Crystal; System; Method; Saddle-point distance R(N···H) of the bond formed in the reaction [Å]; Saddle-point distance R(Si···H) of the bond broken in the reaction [Å]
(0001) face of β-Si₃N₄ bearing 6.0 NH₂ and 6.0 NH per 100 Å²; "reaction N-SiH2(NEt2)* + NH2 → N-SiH(NEt2)* + NH3 (hydrogen abstraction by a radical; following N-H* + SiH2(NEt2)2 → N-SiH2(NEt2)* + HNEt2; the grafted Si is bonded to one NH of the surface), 1.50 nm² cell"; r2SCAN+rVV10; 1.72; 1.56